DFT results

Task: estimate the r2SCAN+rVV10 result for the reaction O-H* + Co(iPr-amd)2 → O-Co(iPr-amd)* + HiPr-amd (Co(iPr-amd)2 = bis(N,N'-diisopropylacetamidinato)cobalt) on methylated amorphous SiO2 (a model of SiOCH), with 2.8 Si-CH3 and 1.4 OH per nm² (1.45 nm² cell) (remark: one patch of a glass that a learned potential made; the slab may have a lower form).
Answer: Bader charge of the reacting O atom at the transition state -1.54 e, Bader charge of the reacting H atom at the transition state 0.62 e and Bader charge of the reacting Co atom at the transition state 1.23 e

Task: estimate the transition-state theory on r2SCAN+rVV10 result for the reaction C2F3O2* + H2 → CF3COOH + H* at a full inhibitor layer of CF3COOH (bound by CF3COOH → C2O2F3* + ½ H2; 6.3 per nm²) on pristine Ru(0001) (supercell area 1.57 nm², p_gas = 10 Pa) (remark: this method missed its lab check on layers' densities and losses).
Answer: log10 of the rate constant of desorption of the gaseous product in s⁻¹ (250 °C) 12.7 and log10 of the reaction probability per collision (250 °C) -5.8

Q: What does transition-state theory on rev-vdW-DF2//r2SCAN+rVV10 give for the reaction [C2H3O2]* + Ru(tmm)(CO)3 → [C2H3O2]Ru(tmm)(CO)2* + CO (Ru(tmm)(CO)3 = tricarbonyl(trimethylenemethane)ruthenium) at a full inhibitor layer of acetic acid (bound by AcOH + OH* → C2H3O2* + H2O; 4.1 per nm²) on model native oxide of Mo: a-MoO3, 4.1 OH nm⁻² (supercell area 1.46 nm², p_gas = 10 Pa) (remark: not checked against measurements; a structure isn't fully relaxed; from a constrained structure, not a true saddle; one patch of a glass that a learned potential made; the reference layer relaxed to a lower form; with estimated vibrations)?
A: The log10 of the rate constant of the reaction from the adsorbed state in s⁻¹ (250 °C) is -3.4.

Q: What does transition-state theory on ωB97M-V//r2SCAN+rVV10 give for the reaction Si2H6 → SiH2(SiH3)* + H* (with one of the surface's OH pulled off it and onto the Si, so that the unit has no bond to the surface) on amorphous Al2O3 film surface with an areal OH density of 7.2/nm² (supercell area 1.11 nm², p_gas = 10 Pa) (remark: r2SCAN+rVV10 missed its lab check on sticking probabilities; a lower path may exist; includes a surface proton's move; one patch of a glass that a learned potential made; the saddle may be that of another motion; the slab has a lower form; with estimated vibrations)?
A: The log10 of the rate constant of the reaction from the adsorbed state in s⁻¹ (250 °C) is -2.6.

Q: What does transition-state theory on rev-vdW-DF2//r2SCAN+rVV10 give for tricarbonyl(trimethylenemethane)ruthenium adsorbed on a full inhibitor layer of isopropanol (bound by iPrOH → C3H7O* + ½ H2; 5.0 per nm²) on bare TiN(100) (1.78 nm² cell, gas at 10 Pa) (remark: not checked against measurements; its electronic state is in doubt; with estimated vibrations)?
A: The log10 of the equilibrium fractional coverage by the intact molecule, ignoring reactions (250 °C) is -10.8.

Q: What does transition-state theory on rev-vdW-DF2//r2SCAN+rVV10 give for tetrakis(dimethylamido)hafnium adsorbed on a full inhibitor layer of phenol (bound by phenol → C6H5O* + ½ H2; 2.7 per nm²) on pristine W(110) (1.48 nm² surface unit cell) (remark: not checked against measurements; with estimated vibrations)?
A: The Arrhenius activation energy of molecular desorption (250 °C) is 0.74 eV, the log10 of the rate constant of molecular desorption in s⁻¹ (150 °C) is 10.3, the log10 of the rate constant of molecular desorption in s⁻¹ (250 °C) is 12.0 and the log10 of the rate constant of molecular desorption in s⁻¹ (350 °C) is 13.1.

Q: What does r2SCAN+rVV10 give for the reaction N-H* + Y(MeCp)3 → N-Y(MeCp)2* + MeCpH (Y(MeCp)3 = tris(methylcyclopentadienyl)yttrium) on amorphous Si3N4 with 4.3 NH2 and 4.3 NH per nm² (1.16 nm² cell) (remark: one patch of a glass that a learned potential made; the reference surface relaxed to a lower form; the slab has a lower form)?
A: The zero-point correction to the transition-state energy (relative to the separated reactants) is -0.10 eV.

Task: estimate the transition-state theory on r2SCAN+rVV10 result for the reaction [C4H9S]* + SiH(NMe2)3 → NMe2* + [C4H9S]SiH(NMe2)2 (SiH(NMe2)3 = tris(dimethylamino)silane) at a full inhibitor layer of butanethiol (bound by BuSH → C4H9S* + ½ H2; 6.1 per nm²) on bare Cu(111) (1.48 nm² cell, gas at 10 Pa) (remark: not checked against measurements; a surface atom is drawn up, over an unknown barrier; an inhibitor lifts off the surface, over an unknown barrier; from a constrained structure, not a true saddle; the final products' energy is unknown; with estimated vibrations).
Answer: log10 of the net rate per site in s⁻¹, ignoring competing reactions (150 °C) -63.6, log10 of the net rate per site in s⁻¹, ignoring competing reactions (250 °C) -51.9 and log10 of the net rate per site in s⁻¹, ignoring competing reactions (350 °C) -43.9

Task: estimate the r2SCAN+rVV10 result for the reaction O-H* + MoCl5 → O-MoCl4* + HCl at a full inhibitor layer of trimethoxy(propyl)silane (bound by Si(nPr)(OMe)3 + H* → SiC5H13O2* + CH4O; 2.3 per nm²), less one molecule per cell, on hydroxylated m-ZrO2(-111) with 4.5 bridging OH/nm² (1.33 nm² surface unit cell) (remark: not checked against measurements; other bonds change too).
Answer: transition-state energy (relative to the separated reactants) -2.52 eV, shift of the transition-state energy by the inhibitor (inhibited less uninhibited surface, each at its best site) -0.43 eV, reaction energy (from the separated reactants to the adsorbed products) -2.78 eV and reaction energy (from the separated reactants to the separated products) -2.65 eV

Task: estimate the transition-state theory on r2SCAN+rVV10 result for the reaction [C5H13O2Si]* + MoCl5 → Cl* + [C5H13O2Si]MoCl4* at a full inhibitor layer of trimethoxy(propyl)silane (bound by Si(nPr)(OMe)3 + H* → SiC5H13O2* + CH4O; 2.5 per nm²) on amorphous HfO2 film surface with an areal OH density of 6.7/nm² (supercell area 1.19 nm², p_gas = 10 Pa) (remark: not checked against measurements; an unconfirmed saddle; its electronic state is in doubt; one patch of a glass that a learned potential made; the product can fall back, so it assumes a further step that takes 1 s; with estimated vibrations).
Answer: log10 of the net rate per site in s⁻¹, ignoring competing reactions (250 °C) -17.8, log10 of the net rate per site in s⁻¹, ignoring competing reactions (400 °C) -16.9 and log10 of the net rate per site in s⁻¹, ignoring competing reactions (550 °C) -16.3

Task: estimate the transition-state theory on rev-vdW-DF2//r2SCAN+rVV10 result for the reaction MoOCl3* + H2 → MoHCl3(OH)* on AlN(0001) surface (3/4 ML NH2 + 1/4 ML NH3 atop Al) bearing N-MoOCl3* formed from N-H* and MoOCl4 with release of HCl (supercell area 1.00 nm², p_gas = 10 Pa) (remark: not checked against measurements; the polar slab has an unscreened field; the precursor's own reaction is doubtful; the product can fall back, so it assumes a further step that takes 1 s; with estimated vibrations).
Answer: log10 of the net rate per site in s⁻¹, ignoring competing reactions (150 °C) -18.9, log10 of the net rate per site in s⁻¹, ignoring competing reactions (250 °C) -17.0, log10 of the net rate per site in s⁻¹, ignoring competing reactions (350 °C) -16.1 and log10 of the net rate per site in s⁻¹, ignoring competing reactions (450 °C) -15.4

Q: What does r2SCAN+rVV10 give for the reaction C3H9Si* → CH3* + C2H6Si* at a full inhibitor layer of (dimethylamino)trimethylsilane (bound by SiMe3(NMe2) → SiC3H9* + C2H6N*; 1.3 per nm²) on bare C54 TiSi2(001) surface (1.57 nm² surface unit cell) (remark: the slab has a lower form)?
A: The Si-C distance at the transition state (a bond that the reaction breaks) is 2.81 Å, the lower bound on the transition state's imaginary frequency is 147 cm-1 and the zero-point correction to the activation barrier is -0.08 eV.

Q: What does r2SCAN+rVV10 give for the reaction C5H13O3Si* + H* → C5H14O3Si at a full inhibitor layer of trimethoxy(propyl)silane (bound by Si(nPr)(OMe)3 + H* → SiC5H13O2* + CH4O; 2.0 per nm²) on amorphous WO3 slab with a surface OH density of 4.1 per nm², modeling the native oxide on tungsten (1.46 nm² surface unit cell) (remark: this method missed its lab check on layers' densities and losses; one patch of a glass that a learned potential made; the reference surface relaxed to a lower form)?
A: The activation barrier is 2.00 eV and the reaction energy (to the adsorbed products) is 0.68 eV.

Q: What does HSE06-D3(BJ)//r2SCAN+rVV10 give for H2O adsorbed on a full inhibitor layer of ethanol (bound by EtOH + OH* → C2H5O* + H2O; 4.7 per nm²) on amorphous Ta2O5 film surface with an areal OH density of 4.7/nm² (1.27 nm² surface unit cell) (remark: r2SCAN+rVV10 missed its lab check on layers' densities and losses; one patch of a glass that a learned potential made; the slab has a lower form)?
A: The molecular adsorption energy (negative if bound) is -0.55 eV.

Task: estimate the transition-state theory on rev-vdW-DF2//r2SCAN+rVV10 (no better than guessing on published processes) result for the initial uptake of tricarbonyl(2,3-dimethylbutadiene)ruthenium with no inhibitor on bare Ru(0001) versus hydroxylated hexagonal La2O3(0001), with 10.0 OH per nm² (precursor partial pressure 10 Pa) (remark: this method missed its lab check on sticking probabilities; first steps on ideal surfaces, not a film's selectivity; the limits are for a further step that takes 1 s or no time; the slab has a lower form; this approach missed its lab check on selectivity; uptake on Ru(0001) may be too high).
Answer: lower limit of log10 of the uptake rate on Ru(0001) over that on La2O3 (150 °C) 6.4, lower limit of log10 of the uptake rate on Ru(0001) over that on La2O3 (250 °C) 6.4, lower limit of log10 of the uptake rate on Ru(0001) over that on La2O3 (350 °C) 6.4, upper limit of log10 of the uptake rate on Ru(0001) over that on La2O3 (150 °C) 9.2, upper limit of log10 of the uptake rate on Ru(0001) over that on La2O3 (250 °C) 11.4 and upper limit of log10 of the uptake rate on Ru(0001) over that on La2O3 (350 °C) 12.3

Task: estimate the r2SCAN+rVV10 result for the reaction MoCl5 → MoCl4* + Cl* on Co(0001) slab carrying a complete H adlayer in the fcc hollows (0.84 nm² surface unit cell) (remark: the saddle may be that of another motion).
Answer: Mo-Cl distance at the transition state (a bond that the reaction breaks) 4.01 Å, lower bound on the transition state's imaginary frequency 22 cm-1 and zero-point correction to the transition-state energy (relative to the separated reactants) -0.01 eV